{"formula": "cadmium oxide", "case": "(10-10) surface slab, ~12 Å thick, outermost Cd replaced by Mg", "xc": "vdW-DF-C09", "computed band gap [eV]": 0.6}